DFT results

At the r2SCAN level, monoclinic CuZnF₅ [C2/m] shows a magnetization M of 0.21 μB per atom. At the optPBE-vdW level, Pb3S2Te [C2/m] (Immm order) shows an energy relative to the C2/c ordering of 3.779 meV per atom. At the SevenNet-l3i5 (machine-learned potential) level, trigonal Na₂Ta₂Se₃S [P3m1] (ε_biax = -1% in the (0001) plane) shows an E(ε) − E(0) of 2.136 meV per atom and an average in-plane normal stress (+ tensile, − compressive) of -1.710 GPa. According to r2SCAN, Mg2In3 [R-3m] (-4.5% biaxial strain in the (11-20) plane) has a unit-cell parameter c of 34.06 Å, a volumetric mass density of 5.659 g/cc, a mean NN distance of 2.938 Å, a minimum first-shell distance around In of 2.937 Å, a longest In–X distance (X = first-shell neighbor) of 3.616 Å and a strain along the (112̄0) plane normal of 6.442 %. At the PBEsol level, orthorhombic Ni₄P₂O₉ [Pnma] (remark: doubtful; without LO-TO splitting) shows an ω_max(Γ) of 1199 cm^-1. According to r2SCAN, tetragonal Sr₂IrPt₃In₄ [P4̄m2] (external pressure of 3 GPa) has a N(E) within ~0.2 eV of EF of 0.452 states/eV per atom. At the SCAN+rVV10 level, trigonal Hf₂Sn₃S₆Se₄ [P3m1] shows a mh* (harmonic average over directions) of 0.334 m_0. At the PBEsol level, orthorhombic La₂FeO₄ [Fmmm] (remark: doubtful: it relaxed to a cell whose proportions differ from the given one's by over 8%) shows a calculated E_gap of 0.00 eV.